Computed values

According to PET-MAD-S 1.6+D3(BJ) (machine-learned potential), rhombohedral RhAlF6 (R-3, No. 148) has an incompressibility of 57 GPa.